Calculated properties

1. Cu1 Hf4 Pd1(110) surface (P4/mmm), slab thickness = 9.0 Å: DFT (PBEsol) density of states within about 0.2 eV of the Fermi level 0.933 states/eV per atom